Simulation summary

At the RPBE level, Cu self-diffusion along the Σ27 (115)[1-10] symmetric tilt grain boundary in fcc Cu (remark: the same calculation in r2SCAN missed its lab check; may depend on the cell's width) shows a Cu self-interstitial migration energy along [55-2] of 0.58 eV.
According to r²SCAN with a full core hole, the mean spectrum of 8 random O atoms in In-Ga-Zn oxide (amorphous, 3:1:2 metal atomic ratio) (defect-free, melt-quenched sample 4, broadened by 1 eV, energy scale aligned to the experimental peak of ZnO) (remark: not checked against measurements; a learned potential made the glass) has an O K-edge σ$_{abs}$ at peak 1 of 2 of 0.86 Mb and a X-ray absorption cross-section σ at the 2nd of 2 O K-edge peaks of 0.77 Mb.
At the r²SCAN+rVV10 level, t-Hf$_{0.5}$Zr$_{0.5}$O$_{2}$:Ga (P42/nmc) with 6.25% Ga on the cation sublattice and 1.56% charge-compensating V_O on the O sublattice (Hf$_{15}$Zr$_{15}$Ga$_{2}$O$_{63}$ SQS supercell, one configuration, matched to the polar phase's (111) plane at +1% biaxial strain, own lowest-energy orientation) (remark: the tetragonal cell is distorted, and is tetragonal only on average) shows a mass density ρ of 8.068 g/cm^3 and an effective polar phonon frequency of 231 cm^-1.
At the LDA on r²SCAN+rVV10 geometries level, a proton sitting on O at the 180° domain wall parallel to (100) in the polar orthorhombic Pca2₁ phase of Hf$_{0.5}$Zr$_{0.5}$O$_{2}$ (unreversed tetragonal mode, in-register polar layers, c-layered cations, q = +1, O site (CN = 4) at nonpolar parent position (0.25, 0.25, 0.25), A$_{DW}$ = 51 Å² per defect, DW motion via intra-tetrahedral O displacement) (remark: not checked against measurements; depends on the cell's width) shows a ΔE‡ for motion of the undefected domain wall, same area of wall of 0.293 eV.
At the r²SCAN-D4//ωB97X-D3(BJ) level, the gas-phase reaction Si(OCH3)3(CH2CH2CH3) + C6H5OH → Si(OCH3)2(OC6H5)(CH2CH2CH3) + CH3OH (second reactant: a molecular model of a phenolic hydroxyl; surface modeled: an oxidised carbon mask, or a resist) (remark: not checked against measurements) shows a reaction enthalpy ΔH$_{r}$ (298 K) of -0.1 kJ mol⁻¹.
At the r²SCAN + spin-orbit coupling level, B2 CuPd (space group Pm-3m, no. 221) (remark: not checked against measurements) shows an EPC constant λ of 0.106, a transport electron-phonon coupling constant λ$_{tr}$ of 0.139 and an ω$_{log}$ of 12.7 meV.
At the DD-PBE0 on HSE06 geometries level, platinum at a substitutional site in diamond cubic silicon (charge state -1, total spin 1/2, approximate point group C1) (remark: not the lowest state that a search found; the ground state is unsure) shows a total spin population on the Pt atoms of 0.21 electrons and a total spin population on the Si atoms of 0.79 electrons.
At the DFT (r2SCAN) level, an O atom (bonded to 2 Ga and 1 Zn; 2.88 Å from the defect) at an O vacancy holding two H (charge +2; as one H on metal and a hydroxyl; the missing O was bonded to 2 In and 1 Ga; nearest metals Ga at 1.8 Å, In at 2.3 Å, In at 2.4 Å, Ga at 3.2 Å and In at 3.4 Å) in amorphous InGaZnO4 of low density (5.24 g/cm³) (remark: such values missed their lab check; a learned potential made the glass) shows a nuclear quadrupole coupling constant C_Q of ¹⁷O of 5.47 MHz and a η (EFG) of 0.60.